Mg₁₄CoMnO₁₆ (P4/mmm) by r2SCAN+U → rms displacement at 298 K (Mg, c) 0.065 Å, rms displacement at 298 K (Mg, perpendicular to c) 0.064 Å, rms displacement at 298 K (Co, c) 0.059 Å, rms displacement at 298 K (Co, perpendicular to c) 0.061 Å, rms displacement at 298 K (Mn, c) 0.059 Å, rms displacement at 298 K (Mn, perpendicular to c) 0.064 Å
LaPtSbO₆ (P312) by r²SCAN → highest phonon frequency 687 cm-1, highest longitudinal phonon frequency at gamma 685 cm-1, mean phonon frequency 367 cm-1, Debye temperature of the mean phonon frequency 704 K, widest phonon gap 137 cm-1, zero point energy 68.3 meV/atom
Li₂In₂SiS₆ (Cc), electron transport by HSE06 + SOC → highest power factor over relaxation time (300 K) 2.5 ×10¹⁰ W/(m K² s), highest power factor over relaxation time (600 K) 6.8 ×10¹⁰ W/(m K² s), highest power factor over relaxation time (900 K) 11 ×10¹⁰ W/(m K² s)
Ca3HfZr2N6 (C2/m) by r²SCAN → rms displacement at 298 K (Zr, a) 0.059 Å, rms displacement at 298 K (Zr, b) 0.059 Å, rms displacement at 298 K (Zr, c) 0.060 Å, rms displacement at 298 K (N, a) 0.065 Å, rms displacement at 298 K (N, b) 0.066 Å, rms displacement at 298 K (N, c) 0.065 Å
Bi₂SeS₂ (Immm), hole transport by HSE06 + SOC → Seebeck coefficient at 900 K (doping 1e+18 per cm³) -19 μV/K, Seebeck coefficient at 900 K (doping 1e+19 per cm³) 235 μV/K, Seebeck coefficient at 900 K (doping 1e+20 per cm³) 244 μV/K, Seebeck coefficient at 900 K (doping 1e+21 per cm³) 95 μV/K
Li3LaAs2 (P-3m1), at 300 K by r²SCAN → frequency below which heat is carried in 100 nm grains (50%) 67 cm-1, frequency below which heat is carried in 100 nm grains (90%) 141 cm-1
beryllium metaphosphate (P2₁/c), at 300 K by r²SCAN → lattice thermal conductivity within one 100 nm grain (a) 2.6 W/(m K), lattice thermal conductivity within one 100 nm grain (b) 2.9 W/(m K), lattice thermal conductivity within one 100 nm grain (c) 4.3 W/(m K)
2H-CuInO2 (P63/mmc), at 300 K by r²SCAN → lattice thermal conductivity 31 W/(m K), isotopically pure lattice thermal conductivity 31 W/(m K), lattice thermal conductivity in 100 nm grains 13 W/(m K), lattice thermal diffusivity 13 mm²/s, isochoric heat capacity 2.44 MJ/(m³ K), heat capacity weighted anharmonic linewidth percent of frequency 1.1
Sm₃Si₆N₁₁ (P4bm) by r²SCAN → isochoric specific heat at 298 K 0.398 J/(g K)
ordered Mg₀.₈Zn₀.₂Se (R3m) by r2SCAN+rVV10 and r2SCAN (remark: signs depend on the cell's orientation) → piezoelectric strain coefficient (d15) 6.6 pC/N, piezoelectric strain coefficient (d22) 2.3 pC/N, piezoelectric strain coefficient (d31) 2.1 pC/N, piezoelectric strain coefficient (d33) -4.1 pC/N
bismuth magnesium titanate (R3) by r²SCAN → static dielectric constant 40.7
Gd₂CF₂ (P3̄m1), at 300 K by r²SCAN → median free path (heat carriers) 22 nm, median speed (heat carriers) 2.6 km/s, median lifetime (heat carriers) 8.8 ps